Relaxed structures from a DFT study of Mg on Si's site next to S on C's site in SiC (P63mc); 4H polytype

They can include metastable forms, forms that only their symmetry keeps from distorting, and reference structures, such as a clean host or a free molecule. Many lattices were held, and may come from another functional. Learned potentials proposed many of the starting structures, and made any amorphous part.

A supercell with the defect (47 C, 1 Mg, 1 S and 47 Si atoms, charge +1, net moment 1 μB), relaxed in r2SCAN:
96
Lattice="9.2337 5.3311 0 -9.2337 5.3311 0 0 5.3311 10.0772" pbc="T T T"
S -1.536 2.659 1.826
C 1.576 2.666 1.883
C -6.15 5.328 1.885
C 3.072 5.328 1.884
C 6.137 5.303 1.891
C -3.097 5.362 1.886
C 0.016 5.362 1.888
C -4.615 7.998 1.888
C -1.54 8.004 1.889
C 1.537 7.995 1.888
C 4.581 8 1.882
C 0.019 10.631 1.89
Si -4.621 4.444 2.527
Si 1.546 4.444 2.527
Si 4.593 4.42 2.526
Si -6.124 7.099 2.521
Si -3.084 7.139 2.528
Si 0.006 7.139 2.529
Si 3.05 7.1 2.52
Si 1.565 9.749 2.525
Si -1.538 9.766 2.536
Si 0.21 1.661 2.596
Si -1.541 4.678 2.593
Si 5.947 6.996 2.595
C 1.545 4.437 4.412
C -1.537 4.464 4.431
C -6.152 7.101 4.408
C -3.075 7.114 4.423
C 0 7.113 4.423
C 3.079 7.1 4.408
C 6.138 7.101 4.429
C -4.618 9.768 4.414
C -1.537 9.772 4.427
C 1.545 9.768 4.414
C 4.615 9.77 4.413
C 0.023 12.43 4.43
Si -3.097 5.34 5.045
Si 0.023 5.338 5.044
Si 3.082 5.329 5.044
Si -4.623 7.993 5.039
Si 1.549 7.992 5.036
Si 7.696 7.998 5.027
Si 0.007 10.65 5.049
Si 3.078 10.661 5.044
Si -7.674 8 5.054
Si -1.539 7.997 5.071
Si 4.6 8.002 5.054
Si -3.082 10.652 5.051
C 0.023 5.319 6.909
C -4.636 7.988 6.907
C 1.563 7.986 6.906
C 4.615 7.998 6.926
C -6.15 10.659 6.928
C -3.08 10.679 6.912
C 0.004 10.676 6.912
C 3.076 10.661 6.927
C 6.138 10.652 6.911
C -1.538 13.329 6.91
C 1.542 13.327 6.926
C -1.541 7.999 6.988
Si -1.533 6.155 7.521
Si 0.067 8.912 7.54
Si -1.54 11.55 7.55
Si 1.548 6.22 7.551
Si -6.161 8.886 7.563
Si -3.147 8.921 7.556
Si 3.086 8.888 7.561
Si 6.153 8.88 7.551
Si -4.619 11.558 7.561
Si 1.543 11.555 7.559
Si 4.611 11.555 7.554
Si 0.005 14.207 7.552
C -1.533 5.947 9.362
C 1.542 6.224 9.447
C 6.152 8.867 9.445
C -3.283 9.002 9.377
C 0.221 9.003 9.369
C -1.543 11.553 9.446
C 4.613 11.56 9.449
C 0.006 14.186 9.447
C -6.196 8.889 9.454
C 3.116 8.896 9.453
C -4.63 11.586 9.453
C 1.55 11.574 9.45
Mg -1.545 8.003 9.556
Si -4.643 8.023 10.048
Si -3.105 10.674 10.049
Si 1.575 8.01 10.054
Si 4.616 8.004 10.073
Si 6.129 10.645 10.067
Si -6.153 10.665 10.066
Si 0.011 10.683 10.057
Si 3.078 10.667 10.066
Si -1.54 13.326 10.068
Si 1.535 13.332 10.073
Si 0.025 15.963 10.064

A supercell with the defect (79 C, 1 Mg, 1 S and 79 Si atoms, charge +1, net moment 1 μB), relaxed in r2SCAN:
160
Lattice="-6.1558 10.6622 0 7.6948 -2.6655 -10.0772 -12.3116 -5.3311 0" pbc="T T T"
Si 0.012 0.006 -10.075
Si 4.616 2.66 -10.076
C -6.151 -5.313 -8.188
C -3.097 -5.327 -8.189
C -7.693 -2.668 -8.187
C -4.614 -2.659 -8.189
C -1.539 -2.666 -8.188
C 1.523 -2.639 -8.191
C 4.64 -2.635 -8.193
C -9.214 0 -8.189
C -6.157 -0.016 -8.188
C -3.077 0.004 -8.187
C -0.001 0 -8.19
C 3.077 0.002 -8.192
C -4.636 2.634 -8.192
C -1.521 2.641 -8.187
C -10.773 2.667 -8.189
C -7.701 2.663 -8.192
C 1.544 2.666 -8.19
C -6.196 5.332 -8.195
S -3.08 5.326 -8.248
C 0.041 5.337 -8.191
Si -4.626 -6.218 -7.558
Si -6.149 -3.543 -7.552
Si -3.085 -3.55 -7.555
Si -7.692 -0.897 -7.554
Si -4.615 -0.892 -7.552
Si -1.541 -0.889 -7.557
Si 1.528 -0.862 -7.553
Si 4.631 -0.854 -7.56
Si -6.181 1.745 -7.558
Si -9.237 1.775 -7.557
Si 0.021 1.755 -7.551
Si 3.081 1.777 -7.56
Si -7.736 4.44 -7.561
Si 1.579 4.442 -7.555
Si -0.009 -3.551 -7.55
Si -3.079 1.77 -7.548
Si -4.829 4.324 -7.479
Si -1.327 4.332 -7.477
Si 0.011 7.116 -7.546
Si -3.073 7.347 -7.482
C -7.7 -6.216 -5.669
C -9.24 -3.557 -5.67
C -3.081 -3.551 -5.658
C -6.153 -3.548 -5.655
C -10.766 -0.888 -5.66
C -7.695 -0.891 -5.664
C -4.615 -0.889 -5.656
C -1.538 -0.887 -5.666
C 1.534 -0.886 -5.661
C -12.311 1.779 -5.655
C -9.235 1.777 -5.662
C -6.16 1.776 -5.669
C -3.078 1.785 -5.663
C 0.001 1.775 -5.66
C -10.777 4.443 -5.665
C -7.699 4.441 -5.67
C -6.151 7.105 -5.664
C -4.638 4.431 -5.641
C -1.517 4.435 -5.639
C -3.077 7.13 -5.643
Si -6.162 -5.329 -5.051
Si -9.234 5.331 -5.052
Si -10.771 -2.667 -5.035
Si -7.704 -2.67 -5.049
Si -4.616 -2.663 -5.014
Si -1.535 -2.666 -5.046
Si -12.289 0.009 -5.016
Si -9.227 0 -5.034
Si -6.157 0 -5.046
Si -3.076 0.004 -5.044
Si -0.003 -0.001 -5.03
Si 3.074 0.003 -5.037
Si -4.623 2.646 -5.019
Si -1.535 2.65 -5.017
Si -13.836 2.679 -5.02
Si -10.768 2.67 -5.035
Si -7.698 2.664 -5.04
Si -6.175 5.336 -5.021
Si -3.078 5.331 -5.046
Si -4.63 8.008 -5.018
C -9.24 -5.335 -3.151
C -10.781 -2.667 -3.151
C -7.721 -2.676 -3.174
C -6.158 0.017 -3.171
C -3.073 0.02 -3.171
C -7.693 2.666 -3.154
C -12.332 5.316 -3.173
C -9.217 5.32 -3.174
C -3.078 5.328 -3.163
C -7.672 7.989 -3.173
C -4.615 -2.662 -3.09
C -12.307 0.003 -3.141
C -9.234 0 -3.147
C -0.002 -0.001 -3.145
C -13.85 2.662 -3.145
C -10.771 2.667 -3.148
C -4.618 2.662 -3.144
C -1.538 2.668 -3.144
C -6.155 5.329 -3.144
C -4.612 7.995 -3.144
Si -10.777 6.153 -2.56
Si -10.776 -4.443 -2.517
Si -7.702 -4.444 -2.531
Si -12.312 -1.775 -2.514
Si -9.248 -1.779 -2.518
Si -6.225 -1.749 -2.542
Si -3.006 -1.741 -2.527
Si -13.85 0.885 -2.518
Si -10.768 0.891 -2.513
Si -7.697 0.892 -2.52
Si -4.615 0.882 -2.522
Si -1.535 0.895 -2.509
Si -12.313 3.545 -2.518
Si -9.228 3.55 -2.524
Si -15.385 3.554 -2.515
Si -6.156 3.551 -2.516
Si -3.078 3.552 -2.518
Si -7.692 6.223 -2.525
Si -4.614 6.219 -2.518
Si -6.145 8.884 -2.511
C -6.38 -1.66 -0.71
C -10.775 5.943 -0.717
C -9.017 9.002 -0.704
C -10.773 -4.439 -0.623
C -12.321 -1.762 -0.624
C -9.285 -1.778 -0.623
C -13.856 0.878 -0.626
C -10.774 0.893 -0.621
C -7.71 0.913 -0.626
C -4.611 0.886 -0.627
C -1.517 0.93 -0.618
C -12.327 3.519 -0.624
C -9.221 3.534 -0.628
C -15.374 3.553 -0.624
C -6.151 3.556 -0.623
C -3.081 3.556 -0.626
C -13.857 6.219 -0.633
C -7.685 6.225 -0.629
C -4.608 6.219 -0.625
C -6.103 8.883 -0.619
Mg -10.766 8.005 -0.523
Si -12.307 -5.329 -0.004
Si -10.799 -2.663 -0.002
Si -7.737 -2.655 -0.023
Si -13.847 -2.644 -0.001
Si -12.312 0.005 -0.001
Si -9.24 -0.001 -0.002
Si -6.164 0.015 -0.017
Si -3.045 0.013 -0.026
Si -13.858 2.647 0
Si -16.904 2.665 -0.001
Si -10.773 2.665 0
Si -4.614 2.664 -0.006
Si -15.395 5.33 -0.006
Si -12.339 5.298 -0.013
Si -9.205 5.318 -0.007
Si -6.147 5.334 -0.005
Si -7.659 8.02 -0.025

A supercell with the defect (47 C, 1 Mg, 1 S and 47 Si atoms, charge +1, net moment 1 μB), relaxed in HSE06:
96
Lattice="9.2337 5.3311 0 -9.2337 5.3311 0 0 5.3311 10.0772" pbc="T T T"
Si 6.11 5.307 0
S -1.538 2.649 1.832
C 1.577 2.667 1.882
C -6.15 5.329 1.885
C 3.073 5.329 1.885
C 6.136 5.302 1.895
C -3.096 5.361 1.885
C 0.018 5.361 1.885
C -4.613 7.998 1.887
C -1.539 8.003 1.888
C 1.537 7.997 1.888
C 4.58 8 1.882
C 0.021 10.631 1.893
Si -4.621 4.444 2.526
Si 1.546 4.444 2.526
Si 4.59 4.418 2.528
Si -6.124 7.099 2.52
Si -3.084 7.138 2.527
Si 0.008 7.137 2.527
Si 3.049 7.1 2.52
Si 1.568 9.748 2.527
Si -1.538 9.764 2.537
Si 0.215 1.662 2.599
Si -1.539 4.678 2.589
Si 5.943 6.995 2.601
C 1.545 4.438 4.412
C -1.537 4.463 4.428
C -6.153 7.101 4.408
C -3.074 7.114 4.422
C 0 7.113 4.422
C 3.079 7.1 4.408
C 6.137 7.1 4.432
C -4.619 9.768 4.415
C -1.537 9.773 4.427
C 1.545 9.768 4.414
C 4.615 9.769 4.413
C 0.023 12.43 4.432
Si -3.098 5.339 5.041
Si 0.023 5.338 5.041
Si 3.082 5.33 5.045
Si -4.624 7.992 5.037
Si 1.549 7.992 5.037
Si 7.696 7.998 5.026
Si 3.077 10.661 5.044
Si -7.674 8.001 5.055
Si -1.538 7.997 5.069
Si 4.599 8.002 5.056
Si -3.082 10.652 5.052
Si 0.008 10.651 5.051
C 0.022 5.32 6.91
C -4.638 7.989 6.906
C 1.562 7.988 6.906
C 4.614 7.999 6.927
C -6.151 10.661 6.929
C -3.08 10.679 6.912
C 0.004 10.677 6.912
C 3.075 10.662 6.928
C 6.136 10.652 6.91
C -1.538 13.329 6.91
C 1.542 13.329 6.927
C -1.539 8.002 6.987
Si -1.537 6.163 7.497
Si 0.069 8.917 7.549
Si 6.152 8.879 7.548
Si 0.004 14.208 7.55
Si 1.548 6.224 7.552
Si -6.162 8.888 7.564
Si -3.149 8.92 7.552
Si 3.084 8.889 7.563
Si -1.539 11.55 7.55
Si -4.619 11.558 7.561
Si 1.542 11.557 7.561
Si 4.608 11.556 7.553
C -1.537 5.918 9.355
C 1.544 6.229 9.448
C 6.157 8.868 9.444
C -3.287 8.998 9.375
C 0.211 8.996 9.372
C -1.539 11.553 9.446
C 4.61 11.562 9.449
C 0.003 14.192 9.446
C -6.196 8.895 9.455
C 3.118 8.897 9.455
C -4.627 11.587 9.453
C 1.551 11.583 9.452
Mg -1.543 8.008 9.557
Si -4.648 8.023 10.048
Si 1.573 8.019 10.049
Si -3.101 10.674 10.047
Si 0.021 10.676 10.048
Si 4.618 8.006 10.072
Si -6.149 10.668 10.065
Si 3.073 10.668 10.065
Si -1.537 13.324 10.068
Si 1.538 13.334 10.071
Si 0.045 15.961 10.074

A supercell with the defect (47 C, 1 Mg, 1 S and 47 Si atoms, charge +1, net moment 1 μB), relaxed in PBEsol:
96
Lattice="9.2337 5.3311 0 -9.2337 5.3311 0 0 5.3311 10.0772" pbc="T T T"
S -1.534 2.662 1.821
C 1.577 2.668 1.882
C -6.152 5.328 1.884
C 3.073 5.328 1.884
C 6.139 5.301 1.889
C -3.1 5.363 1.885
C 0.017 5.362 1.888
C -4.615 7.997 1.888
C -1.54 8.004 1.888
C 1.537 7.995 1.888
C 4.58 8.002 1.88
C 0.018 10.628 1.888
Si -4.622 4.444 2.526
Si 1.546 4.444 2.526
Si 4.594 4.421 2.525
Si -6.125 7.098 2.522
Si -3.084 7.139 2.528
Si 0.005 7.14 2.53
Si 3.051 7.099 2.52
Si 1.564 9.75 2.524
Si -1.539 9.766 2.535
Si 0.21 1.659 2.597
Si -1.543 4.681 2.598
Si 5.946 6.995 2.596
C 1.545 4.437 4.411
C -1.537 4.464 4.435
C -6.153 7.1 4.408
C -3.074 7.114 4.422
C -0.001 7.113 4.422
C 3.081 7.099 4.407
C 6.139 7.102 4.431
C -4.617 9.769 4.413
C -1.537 9.772 4.425
C 1.545 9.768 4.413
C 4.615 9.769 4.412
C 0.022 12.431 4.433
Si -3.098 5.34 5.046
Si 0.024 5.338 5.045
Si 3.083 5.328 5.044
Si -4.623 7.993 5.037
Si 1.549 7.991 5.033
Si 7.696 7.999 5.027
Si 0.006 10.65 5.047
Si -3.081 10.653 5.049
Si 3.078 10.661 5.044
Si -7.674 8.001 5.055
Si -1.539 7.997 5.072
Si 4.601 8.002 5.055
C 0.025 5.318 6.909
C -4.636 7.987 6.906
C 1.563 7.984 6.904
C 4.615 7.997 6.927
C -6.149 10.658 6.929
C -3.079 10.68 6.911
C 0.002 10.678 6.912
C 3.076 10.66 6.928
C 6.136 10.653 6.911
C -1.538 13.329 6.911
C 1.543 13.327 6.928
C -1.542 7.998 6.986
Si -1.532 6.152 7.527
Si 0.066 8.91 7.531
Si 1.548 6.218 7.552
Si -6.159 8.884 7.564
Si -3.144 8.921 7.552
Si 3.084 8.888 7.561
Si 6.153 8.881 7.553
Si -4.618 11.557 7.562
Si -1.541 11.552 7.551
Si 1.543 11.554 7.559
Si 4.612 11.554 7.555
Si 0.005 14.208 7.555
C -1.533 5.957 9.364
C 1.541 6.222 9.447
C 6.148 8.866 9.446
C -3.282 9.005 9.376
C 0.23 9.012 9.365
C -1.545 11.556 9.446
C 1.551 11.571 9.45
C 4.612 11.559 9.449
C 0.008 14.184 9.448
C -6.194 8.886 9.454
C 3.114 8.897 9.453
C -4.633 11.586 9.453
Mg -1.542 8.001 9.554
Si -4.642 8.019 10.049
Si 1.577 8.005 10.057
Si 4.615 8.004 10.074
Si 6.135 10.647 10.063
Si -6.154 10.664 10.066
Si -3.106 10.677 10.05
Si 0.005 10.69 10.062
Si 3.077 10.666 10.066
Si -1.542 13.33 10.068
Si 1.533 13.331 10.075
Si 0.017 15.963 10.061

A supercell with the defect (47 C, 1 Mg, 1 S and 47 Si atoms, charge +1, net moment 1 μB), relaxed in RPBE:
96
Lattice="9.2337 5.3311 0 -9.2337 5.3311 0 0 5.3311 10.0772" pbc="T T T"
S -1.535 2.662 1.824
C 1.577 2.668 1.882
C -6.152 5.328 1.884
C 3.073 5.328 1.883
C 6.139 5.301 1.888
C -3.1 5.362 1.885
C 0.017 5.362 1.888
C -4.615 7.997 1.888
C -1.54 8.003 1.888
C 1.537 7.995 1.889
C 4.58 8.002 1.88
C 0.017 10.629 1.888
Si -4.622 4.444 2.526
Si 1.546 4.445 2.527
Si 4.594 4.421 2.525
Si -6.125 7.098 2.522
Si -3.084 7.139 2.529
Si 0.005 7.14 2.531
Si 3.051 7.099 2.52
Si 1.564 9.75 2.525
Si -1.539 9.766 2.535
Si 0.211 1.659 2.598
Si -1.543 4.681 2.598
Si 5.946 6.995 2.596
C 1.545 4.437 4.411
C -1.537 4.464 4.435
C -6.153 7.101 4.408
C -3.074 7.114 4.422
C -0.001 7.114 4.423
C 3.081 7.1 4.407
C 6.139 7.103 4.431
C -4.618 9.769 4.413
C -1.538 9.772 4.425
C 1.545 9.768 4.413
C 4.615 9.769 4.412
C 0.021 12.431 4.433
Si -3.098 5.34 5.045
Si 0.023 5.338 5.045
Si 3.083 5.328 5.044
Si -4.623 7.993 5.037
Si 1.549 7.991 5.033
Si 7.696 7.999 5.027
Si 0.006 10.65 5.047
Si -3.081 10.653 5.049
Si 3.078 10.661 5.044
Si -7.674 8.001 5.055
Si -1.539 7.997 5.072
Si 4.601 8.002 5.054
C 0.025 5.318 6.909
C -4.636 7.987 6.906
C 1.563 7.984 6.904
C 4.615 7.998 6.927
C -6.149 10.658 6.929
C -3.079 10.68 6.911
C 0.002 10.678 6.912
C 3.076 10.66 6.928
C 6.137 10.653 6.911
C -1.538 13.329 6.911
C 1.543 13.327 6.928
C -1.542 7.998 6.987
Si -1.532 6.153 7.527
Si 0.065 8.91 7.531
Si 1.548 6.218 7.552
Si -6.159 8.885 7.564
Si -3.145 8.921 7.553
Si 3.085 8.888 7.561
Si 6.153 8.881 7.553
Si -4.618 11.557 7.562
Si -1.541 11.551 7.55
Si 1.543 11.554 7.558
Si 4.612 11.555 7.555
Si 0.005 14.208 7.554
C -1.532 5.957 9.365
C 1.54 6.222 9.447
C 6.148 8.866 9.446
C -3.281 9.005 9.377
C 0.23 9.011 9.366
C -1.545 11.555 9.446
C 1.551 11.571 9.449
C 4.613 11.56 9.449
C 0.007 14.184 9.448
C -6.195 8.887 9.454
C 3.115 8.897 9.452
C -4.633 11.586 9.453
Mg -1.542 8.002 9.555
Si -4.642 8.02 10.049
Si -3.107 10.677 10.049
Si 1.578 8.004 10.057
Si 4.615 8.004 10.074
Si 6.134 10.646 10.063
Si -6.154 10.664 10.066
Si 0.005 10.69 10.062
Si 3.078 10.667 10.066
Si -1.541 13.329 10.067
Si 1.533 13.331 10.075
Si 0.019 15.962 10.061
